{"formula": "YAG (Y3Al5O12)", "sg": "No. 230", "case": "lanthanum incorporated on the aluminum sublattice, site 16a: 0 0 0", "xc": "DD-RSH-CAM", "zero phonon line (electron capture at charge +1) [eV]": 6.50, "relaxation energy (electron capture at charge +1) [eV]": 1.80, "mean phonon energy (electron capture at charge +1) [meV]": 64, "lower bound on the Huang Rhys factor (electron capture at charge +1)": 28.1, "classical barrier to nonradiative capture (electron capture at charge +1) [eV]": 3.07, "emission peak if radiative (electron capture at charge +1) [eV]": 4.70}
{"formula": "Ba3In2O6", "sg": "I4/mmm", "case": "Ba vacancy, site 4e at 0 0 0.18", "xc": "r2SCAN with HSE06 band edges", "remark": "further charges may be stable", "zero phonon line (electron capture at charge -1) [eV]": 1.49, "relaxation energy (electron capture at charge -1) [eV]": 0.78, "mean phonon energy (electron capture at charge -1) [meV]": 41, "lower bound on the Huang Rhys factor (electron capture at charge -1)": 19.1, "classical barrier to nonradiative capture (electron capture at charge -1) [eV]": 0.16, "emission peak if radiative (electron capture at charge -1) [eV]": 0.71}
{"formula": "CaZr2TeO8", "sg": "No. 65", "case": "nitrogen incorporated on the oxygen sublattice, crystallographic position 4j, x/a = 0, y/b = 0.28, z/c = 0.5", "xc": "r2SCAN with HSE06 band edges", "zero phonon line (hole capture at charge -1) [eV]": 2.37, "relaxation energy (hole capture at charge -1) [eV]": 1.21, "mean phonon energy (hole capture at charge -1) [meV]": 50, "lower bound on the Huang Rhys factor (hole capture at charge -1)": 24.4, "classical barrier to nonradiative capture (hole capture at charge -1) [eV]": 0.28, "emission peak if radiative (hole capture at charge -1) [eV]": 1.16}
{"formula": "ordered Cd0.25Zn0.75S", "sg": "No. 215", "case": "sulfur antisite on the zinc site", "xc": "r2SCAN with HSE06 band edges", "zero phonon line (hole capture at charge -1) [eV]": 2.07, "relaxation energy (hole capture at charge -1) [eV]": 1.17, "mean phonon energy (hole capture at charge -1) [meV]": 13, "lower bound on the Huang Rhys factor (hole capture at charge -1)": 92.0, "classical barrier to nonradiative capture (hole capture at charge -1) [eV]": 0.17, "emission peak if radiative (hole capture at charge -1) [eV]": 0.89}